DFT results

Task: estimate the r²SCAN+U result for monoclinic W2GdTlO8 (C2/c, No. 15) (remark: the magnetic order is undecided).
Answer: magnetic moment per atom 0.00 μ_B/atom